DFT results

PdCo2P [Cmcm]; r²SCAN; ρ × λ (worst axis): 16.5 ×10⁻¹⁶ Ω m²; degree of transport spin polarisation: 45 %
SnPtMg2Sr [I4mm]; r²SCAN; ρ × λ (worst axis): 20.4 ×10⁻¹⁶ Ω m²
TaZrCr2O8 [Cmmm]; r2SCAN+U; ρ × λ (worst axis): 47.4 ×10⁻¹⁶ Ω m²; degree of transport spin polarisation: 100 %
Fe2Mg3Sc2 [Cmmm]; r²SCAN; ρ × λ (worst axis): 126 ×10⁻¹⁶ Ω m²
Ga2Rh2La [P4/nmm]; r²SCAN; ρ × λ (worst axis): 32.1 ×10⁻¹⁶ Ω m²
Al4CuPd3Ca2 [P-4m2]; r²SCAN; ρ × λ (worst axis): 21.2 ×10⁻¹⁶ Ω m²
In3Au4MgSr2 [P-4m2]; r²SCAN; ρ × λ (worst axis): 21.6 ×10⁻¹⁶ Ω m²
AuPdV3 [I4mm]; r²SCAN; ρ × λ (worst axis): 27.8 ×10⁻¹⁶ Ω m²
Ag5PtMg6 [Cmmm]; r²SCAN; ρ × λ (worst axis): 11.8 ×10⁻¹⁶ Ω m²
ScPd3Au2 [Cmmm]; r²SCAN; ρ × λ (worst axis): 25.3 ×10⁻¹⁶ Ω m²
PtPd5Mg2 [Pbam]; r²SCAN; ρ × λ (worst axis): 10.7 ×10⁻¹⁶ Ω m²
Mg6Ca5Sr [Cmmm]; r²SCAN; ρ × λ (worst axis): 14.8 ×10⁻¹⁶ Ω m²
AlAu3 [Pmmn]; r²SCAN; ρ × λ (worst axis): 13.7 ×10⁻¹⁶ Ω m²
La2Ru3Si [R-3m]; r²SCAN; ρ × λ (worst axis): 17.5 ×10⁻¹⁶ Ω m²
ZnYSi [P63/mmc]; r²SCAN; ρ × λ (worst axis): 18.0 ×10⁻¹⁶ Ω m²
ordered Sr0.5Ca0.5AuGe [P-3m1]; r²SCAN; ρ × λ (worst axis): 46.3 ×10⁻¹⁶ Ω m²; degree of transport spin polarisation: -10 %
Al2Cu2Ca3 [Pbcm]; r²SCAN; ρ × λ (worst axis): 48.0 ×10⁻¹⁶ Ω m²
AgNiTiS3 [P21/m]; r²SCAN; ρ × λ (worst axis): 102 ×10⁻¹⁶ Ω m²; degree of transport spin polarisation: -31 %
PtSrSb [P-6m2]; r2SCAN+rVV10; ρ × λ (worst axis): 210 ×10⁻¹⁶ Ω m²
Sn4PTe2Se [P2/m]; r2SCAN+rVV10; ρ × λ (worst axis): 28.9 ×10⁻¹⁶ Ω m²
Ru5Ti3P4 [Pm]; r²SCAN; ρ × λ (worst axis): 102 ×10⁻¹⁶ Ω m²
InZn3Au4La2 [P-4m2]; r²SCAN; ρ × λ (worst axis): 25.9 ×10⁻¹⁶ Ω m²
GaCoFe3 [Cm]; r²SCAN; ρ × λ (worst axis): 13.8 ×10⁻¹⁶ Ω m²; degree of transport spin polarisation: 86 %
Ca5Al2Sb [I4/mcm]; r²SCAN; ρ × λ (worst axis): 50.8 ×10⁻¹⁶ Ω m²; degree of transport spin polarisation: -14 %